- IrCo3GeSi3 in R3, neutral Si-on-Ir antisite, 32-atom cell, from the pure elements: DFT (PBE) defect formation enthalpy ΔH_f 3.19 eV
- monoclinic KRbY2Cd2As4 in Cm: DFT (PBEsol) mean atomic volume 26.4 Å3/atom
- BaPbZr2O6 in Amm2, neutral O vacancy (6-fold site), 30-atom cell: DFT (PBEsol) mean outward displacement of first-shell atoms from the defect site 0.103 Å, maximum change in position of a host atom 0.362 Å
- tetragonal KCoMnAs2 in I-4m2: PET-OMat-S (machine-learned potential) (remark: without LO-TO splitting) ω_max(Γ) 290 cm^-1
- Li2TaNbO6 in R-3: DFT (PBEsol) stiffness matrix element C13 104.8 GPa, stiffness matrix element C33 285.2 GPa, stiffness matrix element C44 111.3 GPa, Hill-averaged Poisson ratio 0.227, polycrystalline longitudinal sound velocity 6.832 km/s, aggregate shear-wave velocity V_S 4.062 km/s
- (0 1 0) orthorhombic Hf2TiCN2 surface in Imm2, 4.5 Å film: DFT-LDA (remark: doubtful: it includes the strain energy of another functional's geometry) surface energy per unit area 2.14 J m⁻²
- (0 1 0) orthorhombic strontium chloride surface in Pnnm, 6.6 Å film: DFT (PBE) ionization potential 7.53 eV
- monoclinic Sc4AlN5 in C2/m, neutral vacancy on the Sc sublattice (V_Sc) (site 1 of 2), 30-atom cell: DFT (PBE) calculated max. energy gap near E_F 0.824 eV, calculated occupied-unoccupied gap 0.000 eV
- (0001) rhombohedral InGaO3 surface in R-3, 19.1 Å film: PET-OMat-S (machine-learned potential) surface energy per unit area 1.01 J m⁻²
- (11-20) trigonal Cd2HgSeTe2 surface in P3m1, 9.0 Å film: DFT (PBEsol) electron affinity (EA) 4.21 eV
- monoclinic Ga4Al4P3As5 in Pm, Si substitutional on P (Si_P) (next to 2 Al and 2 Ga), 1 in 6: r2SCAN meta-GGA (remark: doubtful: it includes the strain energy of another functional's geometry) energy of substitution 2.21 eV
- Co4Pd3, (100) thin film, about 10 Å thick ({211} on the underlying cubic axes), with Ir for the outermost Pd: DFT (PBEsol) work function φ 5.26 eV
- trigonal HfSSe in P3m1, two-dimensional crystal, 1 layer: HSE06 hybrid DFT electron affinity (EA) 4.77 eV
- tetragonal YNi2Si2 in I4/mmm, neutral vacancy on the Y sublattice (V_Y), 25-atom cell: DFT (PBEsol) electronic density of states near the Fermi level (within about 0.4 eV) 0.634 states/eV per atom
- Nb6AlGa in Pm-3, neutral Al vacancy, 32-atom cell: AM05 electronic density of states near the Fermi level (within about 0.4 eV) 1.296 states/eV per atom
- SrZnPF, (100) thin film, about 8 Å thick, with Cd for the outermost Zn: HSE06@PBE calculated band gap E_g 1.09 eV
- molybdenum phosphide, (10-10) thin film, about 8 Å thick, with As for the outermost P: DFT (PBE) calculated band gap E_g 0.00 eV
- (1 0 0) tetragonal HfZrTi2O8 surface in I-4m2, 10.2 Å film: HSE06 hybrid DFT calculated smallest direct gap 4.614 eV
- WSeTe, neutral Se vacancy in a sheet, 36-atom cell: PBE0@PBE (remark: doubtful) ionization potential 5.88 eV
- tetragonal Ti3NbCo8 in P-4m2: DFT (PBE) electronic density of states near the Fermi level (within about 0.4 eV) 1.437 states/eV per atom
- (0001) hexagonal CoNi3 surface in P63/mmc, 6.0 Å film: WC net magnetization 0.99 μB per atom
- (11-20) trigonal CdCuS2 surface in P3m1, 5.7 Å film: DFT (PBEsol) work function φ 5.62 eV
- cubic NiCu2 in Fm-3m, Mn substitutional on Ni (Mn_Ni), 1 in 8: DFT-LDA a-axis length 5.342 Å, average bond length at the dopant site (8 nearest neighbors) 2.371 Å, relative change in volume per atom 1.357 %
- (1 1 0) orthorhombic LiSi2N3 surface in Cmc21, 13.8 Å film: revTPSS (remark: doubtful: it includes the strain energy of another functional's geometry) surface energy per unit area 1.75 J m⁻²